First-principles data

According to RPBE on rescaled rev-vdW-DF2 geometries, S in place of one Ta atom 4.0 Å below the Al-terminated Al3Ta(110) surface (S relaxes off the site) (remark: the same calculation in rev-vdW-DF2 missed its lab check on pure metals) has an E_f(S_Ta) referenced to H₂S(g) − H₂(g) and solid Ta of 1.83 eV.
At the LAK + defect scattering theory level, a hafnium substitutional on silicon in cobalt monosilicide (space group P2₁3) (remark: not checked against measurements; only the initial slope, as a whole at.% may add far less) shows a specific residual resistivity (dilute limit) of 184 μΩ cm per at.%.
According to HSE06-D3(BJ)//r²SCAN+rVV10, the reaction Zn* + 2 F* + 2 CH3CN(g) → Zn vacancy + ZnF2(CH3CN)2(g) at a top Zn atom (originally bonded to 4 F and 1 O) on fluorinated (101̄0)-oriented wurtzite ZnO, fluorine areal density 11.9×10¹⁴ cm⁻² (1.34 nm² cell) (remark: not checked against measurements; the surface is metastable, as it has a lower form) has a total reaction energy per atom removed of 1.51 eV.
According to B2GP-PLYP-D3(BJ)//ωB97X-D3(BJ), gaseous V(OiPr)2⁻ (triplet, anion of: diisopropoxovanadium) (remark: spin-contaminated) has an electronic energy of the quintet relative to the triplet of 0.31 eV.
At the r²SCAN level, AgCu₄Zr (space group F4̄3m) (r2SCAN structure) shows a ρ₀λ product (constant mean free path approximation) of 11.6 ×10⁻¹⁶ Ω m².
At the binary-encounter-Bethe (BEB) theory on Hartree-Fock orbitals with an ωB97M-V threshold level, gaseous MoCl(CO)2 (name: dicarbonylchloromolybdenum) (remark: not checked against measurements; Hartree-Fock's electronic state may differ from DFT's; a ground state's spin is unsure) shows a σ_max (total electron-impact ionization) of 12.7 Å² and an incident electron energy at maximum ionization cross section of 82 eV.
At the r²SCAN+rVV10 level, a surface Rh atom (bonded to 9 Rh, and to S of the adsorbate; 0.1 Å above the adsorbate-free surface's top heavy atom; one of 2 alike) beside reacted BuSH (split into C4H9S (on Rh) and H (on Rh)) on clean (111) surface of rhodium (coverage 1.01 per nm²) (remark: other products may be lower) shows a shortest Rh-Rh bond distance of 2.64 Å, a longest Rh-Rh bond distance of 2.80 Å and a d(Rh–S_ads) of 2.24 Å.
According to rev-vdW-DF2//r²SCAN+rVV10, HfCl₄ on amorphous SiO₂ carrying OSiMe3 and OH at 2.1 and 2.1 per nm², respectively (coverage 0.69 per nm², intact) (remark: not checked against measurements; distant slab atoms move, so it may depend on the cell's size; one small patch, and a learned potential made the glass; the surface is metastable, as it has a lower form) has an adsorption energy E_ads (negative = exothermic) of -1.15 eV.
At the PW6B95-D3(BJ)//ωB97X-D3(BJ) level, the gas-phase abstraction MoO2F2 + SiH3 → MoO2F + SiH3F (remark: the same calculation in ωB97M-V missed its lab check on activation energies; a far lower saddle may exist) shows an activation enthalpy ΔH‡ at 298 K for the doublet pathway from isolated reactants of -18.6 kJ/mol.
According to rev-vdW-DF2, a bilayer of WSSe (S-W-Se from the bottom) on WSe2 in AbA AbA stacking (sites lettered from the bottom, anions in capitals, strained to a common lattice) (remark: not checked against measurements; sensitive to the choice of valence shells) has an energy relative to AbA BcB stacking of 77.75 meV per unit cell and an interlayer separation measured between the facing planes of atoms of 3.708 Å.
At the GGA-PBEsol level, LuRh (space group Pm-3m) (r2SCAN structure) shows a G/A (ballistic) across (001) of 0.479 ×10¹⁵ S/m², a G/A (ballistic) across (110) of 0.517 ×10¹⁵ S/m² and a G/A (ballistic) across (111) of 0.532 ×10¹⁵ S/m².
At the RPBE ΔSCF on r²SCAN+rVV10 geometries level, an N atom (bonded to N, and to Ir of the surface) of intact adsorbed N2O on Ir(111), with a quarter layer of O in fcc hollows (2×2) (coverage 0.98 per nm²) (remark: not checked against measurements; at best metastable, as a reacted form is lower) shows a ΔEB(N 1s) vs. N bonded to N in N₂O(g), Φ of the adsorbate-free surface added of -2.30 eV.
At the ωB97M-V/SMD//B3LYP-D4 level, the aqueous cleavage of the Si-Si bond of SiH-Si under the dimer of a nine-atom cage cut from Si(100) and capped with H (a cluster model of silicon) by water (3 further explicit waters, in pure water, direct path with no adduct) (remark: this method missed its lab check) shows a largest free energy barrier at 25 °C measured from the reactants or any preceding minimum of 128.7 kJ/mol and a log10(k_Eyring/s⁻¹) per bond at 25 °C in pure water of -9.7.
At the ωB97M-V//ωB97X-D3(BJ) level, the gas-phase dissociative ionization e⁻ + In(OEt) → In + OEt⁺ (rearranged) + 2 e⁻ (remark: not checked against measurements) shows a thermodynamic energy threshold E_thr at 0 K of 9.61 eV.
According to one-shot HSE06 on r²SCAN+rVV10 orbitals and geometries, an unsupported (110) thin film of fluorite-structured CeO₂ (Fm-3m) with 4 cation layers (bare) (remark: not checked against measurements) has a surface energy σ (mean of both faces) of 1.11 J/m2 and an energy relative to the bulk cubic (fluorite, Fm-3m) phase of 723.9 meV per cation.
According to rev-vdW-DF2, HCl on clean Nb(110) (coverage 0.81 per nm², reacted: split into Cl (on Nb) and H (on Nb), 1 Cl-H bond opened) (remark: the same calculation in r2SCAN+rVV10 missed its lab check; other products may be lower) has a reactive adsorption energy from the gas (negative if exothermic) of -3.47 eV.